Simulation summary

We ran r²SCAN on PdAuV2S4 (space group P-3m1) and found that its formation enthalpy is -0.83 eV per atom.
When TlIF4 (space group C2/c) is calculated with r²SCAN, the formation enthalpy is -1.62 eV per atom.
When Ti6CTe (space group R-3m) is calculated with r²SCAN, the formation enthalpy is -0.41 eV per atom.
When MgRhSn (space group P4/nmm) is calculated with r²SCAN, the formation enthalpy is -0.51 eV per atom.
When VCuAu (space group P4/nmm) is calculated with r²SCAN, the formation enthalpy is -0.02 eV per atom.
We ran r²SCAN on η-W3Mn3C and found that its formation enthalpy is 0.01 eV per atom.
We ran r²SCAN on Hf2Ni2InBi (space group I-42d) and found that its formation enthalpy is -0.47 eV per atom.
We ran r²SCAN on Ca4Co3C5 (space group P-1) and found that its formation enthalpy is -0.14 eV per atom.
We ran r²SCAN on YCuTeS (space group P2_1/c) and found that its formation enthalpy is -1.35 eV per atom.
When Cs2Sn3I8 (space group C2/m) is calculated with r²SCAN+rVV10, the formation enthalpy is -0.89 eV per atom.
When RbLiMnCl4 (space group P2_1/m) is calculated with r²SCAN+U+rVV10, the formation enthalpy is -1.89 eV per atom.
When Cs2CdSnO4 (space group I-4) is calculated with r²SCAN, the formation enthalpy is -1.58 eV per atom.
We ran r²SCAN+rVV10 on C14H10N2Se (space group C2/c) and found that its formation enthalpy is 0.08 eV per atom.
When KBeInF6 (space group P2_1/m) is calculated with r²SCAN, the formation enthalpy is -3.15 eV per atom.
When MoSb4O12 (space group I4/mmm) is calculated with r²SCAN+U, the formation enthalpy is -1.56 eV per atom.
When TbGa3 (space group Pm-3m) is calculated with r²SCAN, the formation enthalpy is -0.56 eV per atom.
When Sc4ZrRh (space group P4/mmm) is calculated with r²SCAN, the formation enthalpy is -0.30 eV per atom.
When BaPTe3 (space group P2_1/c) is calculated with r²SCAN+rVV10, the formation enthalpy is -0.86 eV per atom.
We ran r²SCAN on BaSr4Ir (space group C2/m) and found that its formation enthalpy is -0.09 eV per atom.
We ran r²SCAN on Ag12ZnAl6 (space group R-3) and found that its formation enthalpy is -0.02 eV per atom.
We ran r²SCAN on Ba2Pd5Sb (space group I4mm) and found that its formation enthalpy is -0.63 eV per atom.
When BaAg2SiTe2S2 (space group Fmm2) is calculated with r²SCAN+rVV10, the formation enthalpy is -0.81 eV per atom.
We ran r²SCAN on Ir4CuGa3 (space group I4/mmm) and found that its formation enthalpy is -0.35 eV per atom.
We ran r²SCAN on CaNb2Rh3 (space group P4/mmm) and found that its formation enthalpy is -0.38 eV per atom.
When Sc4RhAl3 (space group P4/mmm) is calculated with r²SCAN, the formation enthalpy is -0.62 eV per atom.
When La6Ir2In (space group C2/m) is calculated with r²SCAN, the formation enthalpy is -0.56 eV per atom.
We ran r²SCAN on magnesium zirconium molybdate (space group Pna2_1) and found that its formation enthalpy is -2.52 eV per atom.
When SrCaLa2 (space group P4mm) is calculated with r²SCAN, the formation enthalpy is 0.05 eV per atom.
We ran r²SCAN+rVV10 on C14H12Cl4Sn (space group C2/c) and found that its formation enthalpy is -0.15 eV per atom.
We ran r²SCAN on lanthanum tantalum oxynitride (space group Pmc2_1) and found that its formation enthalpy is -2.24 eV per atom.
We ran r²SCAN+rVV10 on CsPTeSe3 (space group C2/m) and found that its formation enthalpy is -0.55 eV per atom.
We ran r²SCAN+U on CoAlO3 (space group R-3) and found that its formation enthalpy is -2.26 eV per atom.